Computed values

With RPA on RPBE's orbitals, for r²SCAN's lowest face, we obtain for CaYNiGa3 [P-4m2] a RPA surface energy of 0.61 J m-2.
Calculations on Ba3PtZrSe4S2 [Cc] with DFT (r2SCAN) yield a D_calc of 5.64 g/cm^3, an energy above the convex hull of competing phases of 63 meV/atom and an atomisation energy per atom of 4.89 eV per atom.
Calculations on Si₃As₂H₆ [I-43m] with DD-RSH-CAM with spin-orbit coupling yield a calculated difference between the lowest direct and fundamental band gaps (E_dir − E_g) in DD-RSH-CAM of 0.00 eV.
With DFT (r2SCAN), we obtain for Li6Sr2PbO6 [R-3] a mean atomic volume of 12.0 Å3/atom.